Simulation summary

tetragonal CaCu2Ge2 (I4/mmm) by DFT-PBEsol → density of states within about 0.2 eV of the Fermi level 0.303 states/eV per atom
Re2Si (P63/mmc), on the lattice of Fe2Si by DFT-PBEsol → density of states within about 0.2 eV of the Fermi level 0.844 states/eV per atom
In2PBi (R3m) by DFT-PBE → density of states within about 0.2 eV of the Fermi level 0.185 states/eV per atom, mean Fermi velocity 3.719 10⁵ m/s
hexagonal MoNbSe4 (P-6m2), +1.6% equibiaxial strain in (0001) by GFN1-xTB (tight binding) → density of states within about 0.2 eV of the Fermi level 0.831 states/eV per atom, energy relative to the unstrained cell 4.289 meV/atom, mean in-plane stress, positive in tension 2.108 GPa
NbRu (P4/mmm) by rSCAN → density of states within about 0.2 eV of the Fermi level 1.138 states/eV per atom, mean Fermi velocity 4.736 10⁵ m/s
trigonal TaCoRe (P3m1) by AM05 → density of states within about 0.2 eV of the Fermi level 1.119 states/eV per atom, mean Fermi velocity 2.962 10⁵ m/s, spin polarisation near the Fermi level -44.91 %, largest spin moment on one atom 1.626 μB
trigonal TaSn2S3Se3 (P3m1), at p = 0.5 GPa by DFT (LDA) → density of states within about 0.2 eV of the Fermi level 0.231 states/eV per atom
orthorhombic PtGe by LDA (VWN) → density of states within about 0.2 eV of the Fermi level 0.274 states/eV per atom
trigonal CSi5 (P3m1) by DFT-PBE → density of states within about 0.2 eV of the Fermi level 0.099 states/eV per atom
monoclinic HfMoN2 (C2/m) by r²SCAN+rVV10 → density of states within about 0.2 eV of the Fermi level 0.206 states/eV per atom
trigonal InBP2 (P-3m1), keeping the ScBP2 lattice by DFT (r2SCAN) → density of states within about 0.2 eV of the Fermi level 0.332 states/eV per atom
RhRu2Al6 (C2/m), at 15 GPa by optB88-vdW (remark: doubtful) → density of states within about 0.2 eV of the Fermi level 0.303 states/eV per atom